Relaxed structures from a DFT study of Re on Si's site at the 90° Shockley partial in Si (Fd-3m)

They can include metastable forms and reference structures, such as a clean host or a free molecule. Learned potentials proposed many of the starting structures, and made any amorphous part.

The defect in the dipole's cell (ReSi575, charge +1), relaxed in r2SCAN:
576
Lattice="18.8433 -18.9121 -0.0004 21.0148 18.9121 -0.0003 0 0 15.3992" pbc="T T T"
Si 16.459 -12.98 0.04
Si 23.082 -12.99 0.048
Si 18.675 -12.196 0.038
Si 25.256 -12.157 0.043
Si 11.934 -9.837 0.028
Si 18.642 -9.835 0
Si 7.474 -6.65 0.049
Si 9.706 -5.783 0.046
Si 30.742 3.4 0.044
Si 30.727 5.812 0.033
Si 32.956 6.678 0.04
Si 26.263 9.046 0.009
Si 21.788 9.851 0.001
Si 28.496 9.864 0.029
Si 15.165 12.176 0.032
Si 21.753 12.213 0.037
Si 17.342 13.001 0.033
Si 23.969 12.999 0.047
Si 21.002 -16.15 0.097
Si 16.562 -15.341 0.076
Si 9.695 -3.368 0.068
Si 31.835 -2.928 0.077
Si 5.065 -2.747 0.106
Si 35.366 2.769 0.08
Si 8.646 2.896 0.131
Si 4.339 3.568 0.102
Si 17.239 15.353 0.081
Si 23.867 15.359 0.088
Si 19.418 16.163 0.087
Si 37.958 -0.389 0.155
Si 2.472 0.403 0.182
Si 35.712 0.414 0.19
Si 4.731 -0.393 0.256
Si 31.5 -0.638 0.353
Si 9.086 0.618 0.534
Si 29.33 -0.59 1.332
Si 11.358 0.627 1.427
Si 15.754 -0.393 1.697
Si 26.443 -3.562 1.831
Si 13.152 -3.469 1.827
Si 19.919 -3.534 1.843
Si 15.454 -2.738 1.825
Si 22.16 -2.732 1.846
Si 22.498 -0.389 1.807
Si 18.019 0.396 1.764
Si 24.803 0.386 1.8
Si 18.296 2.747 1.823
Si 11.776 2.909 1.787
Si 20.534 3.549 1.838
Si 13.992 3.596 1.807
Si 14.054 5.936 1.848
Si 15.299 -9.827 1.927
Si 21.949 -9.839 1.924
Si 28.519 -9.796 1.875
Si 17.531 -9.047 1.919
Si 24.146 -9.031 1.917
Si 30.731 -6.774 1.876
Si 17.566 -6.683 1.881
Si 24.173 -6.684 1.881
Si 19.8 -5.895 1.877
Si 26.379 -5.906 1.86
Si 13.087 -5.849 1.88
Si 28.641 -2.821 1.885
Si 25.013 2.737 1.85
Si 27.317 3.427 1.878
Si 27.364 5.831 1.904
Si 20.639 5.909 1.873
Si 29.606 6.642 1.95
Si 16.26 6.706 1.869
Si 22.873 6.697 1.884
Si 9.686 6.8 1.867
Si 16.28 9.052 1.908
Si 22.903 9.062 1.92
Si 11.901 9.818 1.874
Si 25.134 9.845 1.932
Si 18.478 9.855 1.917
Si 17.688 -16.139 2.013
Si 19.89 -15.348 2.014
Si 13.1 -13 1.968
Si 19.784 -12.99 1.97
Si 15.325 -12.198 1.959
Si 21.984 -12.196 1.966
Si 10.817 -9.017 1.954
Si 10.829 -6.614 1.958
Si 32.911 -5.969 1.964
Si 6.318 -5.884 1.98
Si 32.843 -3.637 2.036
Si 6.243 -3.512 2.018
Si 34.983 -2.759 2.012
Si 8.465 -2.647 2.03
Si 31.975 2.684 1.988
Si 5.436 2.768 2.037
Si 34.192 3.541 1.991
Si 7.567 3.659 2.044
Si 7.507 5.991 1.974
Si 29.612 9.044 1.952
Si 18.438 12.211 1.956
Si 25.108 12.218 1.966
Si 20.637 13.004 1.966
Si 20.527 15.362 2.009
Si 22.727 16.153 2.019
Si 1.399 -0.399 2.102
Si 34.665 -0.405 2.133
Si 39.003 0.411 2.092
Si 32.415 0.348 2.241
Si 5.8 0.421 2.206
Si 8.082 -0.311 2.394
Si 12.379 -0.303 3.421
Re 28.479 0.199 3.421
Si 14.675 0.407 3.596
Si 12.027 -2.644 3.743
Si 19.099 -0.397 3.693
Si 26.029 -0.41 3.689
Si 21.359 0.406 3.701
Si 15.003 2.751 3.724
Si 17.226 3.54 3.748
Si 10.774 3.758 3.737
Si 18.638 -9.839 3.85
Si 25.223 -9.826 3.846
Si 14.176 -9.036 3.848
Si 20.854 -9.048 3.844
Si 27.42 -9.048 3.801
Si 14.203 -6.657 3.81
Si 20.89 -6.687 3.807
Si 27.418 -6.727 3.789
Si 29.635 -6.048 3.795
Si 16.457 -5.896 3.8
Si 23.106 -5.885 3.803
Si 29.642 -3.743 3.785
Si 16.559 -3.533 3.756
Si 23.225 -3.528 3.775
Si 18.821 -2.747 3.759
Si 25.447 -2.724 3.76
Si 28.502 2.561 3.806
Si 21.626 2.759 3.759
Si 23.89 3.542 3.764
Si 17.328 5.899 3.789
Si 23.983 5.907 3.804
Si 10.779 6.062 3.779
Si 12.999 6.741 3.776
Si 19.544 6.699 3.8
Si 26.237 6.671 3.814
Si 13 9.062 3.798
Si 19.573 9.06 3.837
Si 15.196 9.841 3.836
Si 21.789 9.85 3.847
Si 21.002 -16.152 3.947
Si 16.547 -15.348 3.93
Si 16.451 -12.986 3.892
Si 23.08 -12.993 3.897
Si 18.668 -12.201 3.889
Si 25.255 -12.16 3.892
Si 11.939 -9.829 3.877
Si 7.477 -6.651 3.899
Si 9.707 -5.783 3.896
Si 9.697 -3.368 3.918
Si 31.711 -2.759 3.907
Si 35.346 2.762 3.936
Si 30.767 3.442 3.889
Si 30.741 5.839 3.879
Si 32.966 6.69 3.889
Si 26.262 9.055 3.851
Si 28.498 9.862 3.879
Si 15.159 12.177 3.88
Si 21.753 12.212 3.885
Si 17.336 13.005 3.885
Si 23.969 12.998 3.895
Si 17.23 15.359 3.931
Si 23.867 15.359 3.937
Si 19.41 16.164 3.94
Si 5.065 -2.748 3.955
Si 30.975 -0.467 3.976
Si 37.925 -0.391 4.024
Si 2.472 0.402 4.034
Si 8.648 2.895 3.981
Si 4.339 3.566 3.951
Si 4.732 -0.393 4.107
Si 35.659 0.403 4.069
Si 9.091 0.618 4.384
Si 11.363 0.628 5.276
Si 28.621 -0.695 5.507
Si 15.752 -0.392 5.546
Si 24.713 0.38 5.536
Si 22.439 -0.388 5.615
Si 18.017 0.396 5.61
Si 11.778 2.91 5.636
Si 28.518 -9.799 5.723
Si 30.731 -6.793 5.722
Si 17.56 -6.69 5.73
Si 24.155 -6.705 5.735
Si 19.793 -5.9 5.725
Si 26.361 -5.947 5.72
Si 13.087 -5.849 5.73
Si 26.415 -3.613 5.695
Si 13.153 -3.469 5.677
Si 19.904 -3.54 5.689
Si 15.454 -2.738 5.675
Si 22.14 -2.736 5.684
Si 18.295 2.746 5.67
Si 24.997 2.731 5.675
Si 20.532 3.549 5.683
Si 27.293 3.478 5.668
Si 13.994 3.596 5.656
Si 14.055 5.936 5.697
Si 20.638 5.91 5.721
Si 27.35 5.862 5.733
Si 16.261 6.705 5.717
Si 22.871 6.699 5.729
Si 9.685 6.797 5.716
Si 11.903 9.804 5.723
Si 13.081 -13.016 5.821
Si 19.78 -12.995 5.82
Si 15.311 -12.21 5.811
Si 21.98 -12.203 5.816
Si 15.291 -9.837 5.777
Si 21.941 -9.849 5.774
Si 17.524 -9.055 5.769
Si 10.817 -9.017 5.805
Si 24.139 -9.048 5.768
Si 10.829 -6.614 5.809
Si 6.319 -5.884 5.829
Si 32.889 -5.934 5.785
Si 32.801 -3.584 5.819
Si 28.658 -3.003 5.75
Si 34.953 -2.748 5.85
Si 31.927 2.669 5.842
Si 34.162 3.52 5.849
Si 7.506 5.989 5.824
Si 29.604 6.64 5.799
Si 29.613 9.042 5.805
Si 16.28 9.051 5.755
Si 22.902 9.064 5.768
Si 25.134 9.847 5.778
Si 18.477 9.856 5.765
Si 18.436 12.212 5.803
Si 25.108 12.218 5.814
Si 20.636 13.003 5.814
Si 17.685 -16.142 5.861
Si 19.887 -15.352 5.863
Si 6.245 -3.512 5.867
Si 8.467 -2.647 5.879
Si 34.45 -0.422 5.939
Si 39.001 0.409 5.938
Si 5.437 2.767 5.887
Si 7.568 3.658 5.894
Si 20.526 15.36 5.855
Si 22.726 16.151 5.868
Si 1.398 -0.401 5.951
Si 32.067 0.285 5.99
Si 5.803 0.42 6.055
Si 8.085 -0.311 6.243
Si 12.38 -0.302 7.272
Si 14.675 0.408 7.447
Si 19.094 -0.397 7.543
Si 25.625 -0.406 7.524
Si 21.353 0.408 7.547
Si 27.86 0.354 7.466
Si 27.42 -6.746 7.647
Si 16.453 -5.9 7.65
Si 16.556 -3.535 7.607
Si 23.186 -3.542 7.62
Si 25.403 -2.759 7.61
Si 18.818 -2.749 7.609
Si 12.028 -2.643 7.593
Si 28.37 2.679 7.616
Si 15.003 2.752 7.574
Si 21.621 2.76 7.605
Si 17.226 3.539 7.598
Si 23.884 3.542 7.603
Si 10.776 3.758 7.587
Si 17.329 5.896 7.637
Si 23.98 5.908 7.649
Si 10.78 6.062 7.629
Si 13.001 6.739 7.628
Si 19.543 6.698 7.648
Si 13.001 9.059 7.65
Si 16.446 -12.992 7.74
Si 23.078 -12.996 7.747
Si 18.663 -12.207 7.738
Si 25.253 -12.166 7.743
Si 11.928 -9.844 7.728
Si 18.632 -9.845 7.7
Si 25.221 -9.834 7.698
Si 20.847 -9.055 7.694
Si 27.419 -9.063 7.655
Si 14.167 -9.045 7.698
Si 7.476 -6.65 7.749
Si 14.198 -6.663 7.66
Si 20.876 -6.696 7.658
Si 29.647 -6.101 7.657
Si 23.089 -5.897 7.654
Si 9.707 -5.783 7.746
Si 29.668 -3.809 7.682
Si 30.715 3.383 7.749
Si 30.711 5.801 7.738
Si 26.232 6.678 7.661
Si 32.944 6.667 7.742
Si 19.573 9.059 7.685
Si 26.259 9.06 7.7
Si 21.789 9.85 7.696
Si 15.192 9.853 7.674
Si 28.496 9.864 7.729
Si 15.15 12.196 7.705
Si 21.753 12.212 7.733
Si 17.331 13.01 7.728
Si 23.97 12.997 7.743
Si 21.002 -16.154 7.795
Si 16.542 -15.354 7.776
Si 9.697 -3.368 7.768
Si 31.768 -2.873 7.804
Si 5.066 -2.749 7.804
Si 37.872 -0.395 7.833
Si 35.338 2.757 7.778
Si 8.649 2.895 7.831
Si 4.338 3.563 7.801
Si 17.218 15.365 7.769
Si 23.868 15.358 7.784
Si 19.401 16.165 7.778
Si 2.477 0.401 7.879
Si 35.576 0.388 7.854
Si 4.735 -0.394 7.954
Si 31.252 -0.598 8.122
Si 9.092 0.617 8.235
Si 11.365 0.628 9.128
Si 29.042 -0.642 9.17
Si 15.754 -0.393 9.398
Si 26.419 -3.602 9.536
Si 13.152 -3.469 9.527
Si 19.897 -3.541 9.543
Si 28.63 -2.918 9.537
Si 15.453 -2.738 9.525
Si 22.13 -2.738 9.542
Si 22.379 -0.385 9.495
Si 18.018 0.396 9.464
Si 24.617 0.418 9.471
Si 18.294 2.747 9.521
Si 24.965 2.76 9.54
Si 11.779 2.91 9.488
Si 20.531 3.549 9.534
Si 27.263 3.505 9.548
Si 13.995 3.597 9.508
Si 15.292 -9.835 9.627
Si 21.942 -9.848 9.624
Si 28.52 -9.805 9.578
Si 17.523 -9.054 9.619
Si 24.138 -9.045 9.617
Si 30.744 -6.81 9.589
Si 17.557 -6.69 9.581
Si 24.158 -6.702 9.582
Si 19.789 -5.901 9.578
Si 26.363 -5.938 9.564
Si 13.086 -5.85 9.58
Si 14.055 5.937 9.551
Si 20.637 5.91 9.571
Si 27.335 5.881 9.592
Si 16.261 6.707 9.562
Si 22.871 6.698 9.579
Si 9.686 6.793 9.568
Si 16.279 9.054 9.594
Si 22.901 9.063 9.617
Si 11.908 9.792 9.583
Si 25.132 9.849 9.629
Si 18.478 9.855 9.612
Si 18.436 12.212 9.647
Si 17.683 -16.143 9.705
Si 19.885 -15.353 9.71
Si 13.087 -13.011 9.67
Si 19.78 -12.996 9.668
Si 15.315 -12.206 9.66
Si 21.979 -12.203 9.665
Si 10.815 -9.019 9.655
Si 10.828 -6.615 9.659
Si 32.915 -5.977 9.652
Si 6.319 -5.884 9.679
Si 32.856 -3.644 9.711
Si 6.244 -3.512 9.717
Si 34.985 -2.755 9.715
Si 8.466 -2.647 9.729
Si 31.95 2.669 9.7
Si 5.437 2.766 9.736
Si 34.174 3.529 9.695
Si 7.568 3.656 9.743
Si 7.506 5.987 9.675
Si 29.596 6.639 9.653
Si 29.61 9.042 9.655
Si 25.107 12.22 9.664
Si 20.636 13.004 9.66
Si 20.524 15.362 9.696
Si 22.725 16.15 9.711
Si 1.385 -0.403 9.781
Si 34.589 -0.409 9.848
Si 38.979 0.405 9.753
Si 5.803 0.42 9.903
Si 32.304 0.321 9.983
Si 8.085 -0.311 10.092
Si 12.383 -0.302 11.124
Si 28.049 0.322 11.155
Si 25.757 -0.396 11.33
Si 14.681 0.407 11.301
Si 12.029 -2.643 11.444
Si 19.081 -0.396 11.408
Si 21.33 0.413 11.428
Si 28.402 2.666 11.448
Si 15.005 2.751 11.425
Si 17.228 3.541 11.45
Si 10.775 3.756 11.438
Si 18.637 -9.838 11.549
Si 25.224 -9.828 11.547
Si 27.421 -9.054 11.503
Si 14.169 -9.043 11.548
Si 20.852 -9.048 11.543
Si 14.199 -6.662 11.51
Si 20.884 -6.688 11.507
Si 27.423 -6.734 11.492
Si 29.642 -6.056 11.492
Si 16.453 -5.899 11.501
Si 23.099 -5.887 11.501
Si 29.652 -3.751 11.478
Si 16.554 -3.535 11.459
Si 23.204 -3.53 11.468
Si 18.814 -2.749 11.464
Si 25.425 -2.739 11.45
Si 21.611 2.764 11.464
Si 23.871 3.554 11.472
Si 17.328 5.901 11.487
Si 23.973 5.917 11.507
Si 10.78 6.06 11.482
Si 13 6.738 11.484
Si 19.546 6.697 11.501
Si 26.224 6.689 11.52
Si 13.003 9.058 11.512
Si 19.573 9.058 11.535
Si 15.202 9.828 11.529
Si 21.789 9.848 11.547
Si 21.001 -16.153 11.642
Si 16.555 -15.344 11.625
Si 16.455 -12.983 11.59
Si 23.079 -12.994 11.597
Si 18.671 -12.2 11.587
Si 25.254 -12.162 11.592
Si 11.93 -9.841 11.578
Si 7.476 -6.649 11.599
Si 9.707 -5.782 11.596
Si 9.697 -3.367 11.618
Si 31.783 -2.889 11.65
Si 35.357 2.767 11.629
Si 30.732 3.393 11.596
Si 4.338 3.565 11.649
Si 30.72 5.808 11.586
Si 32.95 6.673 11.591
Si 26.256 9.066 11.554
Si 28.495 9.865 11.58
Si 15.174 12.159 11.564
Si 21.752 12.211 11.582
Si 17.345 13 11.581
Si 23.968 12.995 11.595
Si 17.247 15.354 11.625
Si 23.865 15.357 11.633
Si 19.423 16.162 11.632
Si 5.063 -2.748 11.652
Si 37.946 -0.391 11.699
Si 2.464 0.4 11.717
Si 35.697 0.411 11.732
Si 8.648 2.895 11.682
Si 4.726 -0.394 11.797
Si 31.332 -0.607 11.995
Si 9.09 0.617 12.085
Si 29.093 -0.608 12.994
Si 11.362 0.627 12.977
Si 15.755 -0.393 13.256
Si 22.441 -0.383 13.334
Si 18.02 0.397 13.331
Si 24.71 0.406 13.293
Si 11.778 2.909 13.338
Si 28.519 -9.798 13.426
Si 30.731 -6.768 13.436
Si 17.563 -6.685 13.431
Si 24.168 -6.69 13.43
Si 19.796 -5.896 13.427
Si 26.373 -5.918 13.41
Si 13.087 -5.849 13.43
Si 26.445 -3.579 13.379
Si 13.153 -3.469 13.378
Si 19.908 -3.536 13.392
Si 28.66 -2.882 13.377
Si 15.454 -2.738 13.378
Si 22.144 -2.732 13.39
Si 18.294 2.748 13.376
Si 24.987 2.754 13.386
Si 20.532 3.548 13.396
Si 27.283 3.493 13.384
Si 13.994 3.594 13.358
Si 14.057 5.933 13.402
Si 20.638 5.909 13.427
Si 27.344 5.871 13.434
Si 16.262 6.705 13.418
Si 22.872 6.697 13.441
Si 9.686 6.797 13.417
Si 11.899 9.822 13.432
Si 13.096 -13.003 13.519
Si 19.785 -12.99 13.518
Si 15.322 -12.2 13.509
Si 21.984 -12.197 13.515
Si 15.297 -9.83 13.477
Si 21.948 -9.841 13.473
Si 10.816 -9.017 13.504
Si 17.528 -9.049 13.469
Si 24.145 -9.035 13.466
Si 10.829 -6.614 13.509
Si 32.926 -6.001 13.494
Si 6.317 -5.883 13.529
Si 32.882 -3.679 13.54
Si 31.968 2.679 13.547
Si 34.189 3.538 13.545
Si 7.506 5.99 13.524
Si 29.6 6.641 13.501
Si 29.612 9.044 13.504
Si 16.282 9.051 13.456
Si 22.901 9.063 13.472
Si 25.133 9.843 13.488
Si 18.48 9.853 13.465
Si 18.441 12.208 13.503
Si 25.106 12.217 13.518
Si 20.64 13.002 13.514
Si 17.694 -16.138 13.557
Si 19.893 -15.348 13.56
Si 6.241 -3.511 13.566
Si 35 -2.76 13.556
Si 8.464 -2.647 13.578
Si 1.409 -0.4 13.643
Si 39.019 0.414 13.623
Si 5.434 2.767 13.586
Si 7.566 3.658 13.593
Si 20.531 15.359 13.555
Si 22.73 16.151 13.567
Si 34.66 -0.405 13.679
Si 32.403 0.342 13.801
Si 5.794 0.419 13.751
Si 8.079 -0.312 13.941
Si 12.376 -0.304 14.973
Si 28.091 0.348 14.996
Si 25.803 -0.387 15.201
Si 14.671 0.406 15.15
Si 27.427 -6.721 15.34
Si 29.66 -3.688 15.348
Si 16.562 -3.533 15.309
Si 23.217 -3.522 15.317
Si 18.827 -2.746 15.314
Si 25.44 -2.727 15.294
Si 12.026 -2.644 15.293
Si 19.12 -0.396 15.26
Si 21.394 0.403 15.281
Si 15.002 2.75 15.276
Si 28.413 2.682 15.301
Si 21.632 2.757 15.316
Si 17.225 3.541 15.302
Si 23.896 3.534 15.328
Si 10.774 3.757 15.287
Si 17.328 5.899 15.34
Si 10.78 6.062 15.33
Si 12.998 6.743 15.328
Si 25.227 -9.821 15.396
Si 14.173 -9.039 15.397
Si 20.857 -9.044 15.393
Si 27.425 -9.043 15.352
Si 14.202 -6.659 15.36
Si 20.891 -6.683 15.356
Si 29.635 -6.009 15.354
Si 16.458 -5.896 15.351
Si 23.106 -5.88 15.35
Si 23.985 5.901 15.36
Si 19.543 6.7 15.353
Si 26.242 6.656 15.38
Si 13 9.065 15.352
Si 19.573 9.06 15.388
Si 15.198 9.84 15.387
